DFT results

- ScZr2Ga2 in P4/mbm: r2SCAN meta-GGA calculated density 6.08 g/cm³, ΔE vs. competing phases 9 meV per atom, cohesion energy 4.84 eV per atom, D(E_F) 0.80 per eV per atom